First-principles data

| Compound | Space group | Method | Electric field gradient V_zz at Ag [×10²¹ V/m²] | EFG asymmetry parameter η at the Ag site |
|---|---|---|---|---|
| monoclinic AuAg2Pt | C2/m | r2SCAN | -5.23 | 0.06 |